Simulation summary

SrCdB$_{2}$O$_{5}$ (C2/c) by r2SCAN shifted to the HSE06 gap -> optical absorption edge at 1 μm⁻¹ (direct transitions only) 5.71 eV, computed E$_{onset}$ − E$_{g}$ 0.61 eV, optical absorption edge at 10 μm⁻¹ (direct transitions only) 6.67 eV, 589 nm absorption coefficient due to k-conserving transitions 0.00 per μm, ideal solar conversion efficiency of a 0.5 micron thick PV cell without phonon-assisted absorption 0.0 %
FeSeS (P2/m) by HSE06 -> computed E$_{g}$^dir 1.70 eV, computed energy gap including spin-orbit interaction 1.45 eV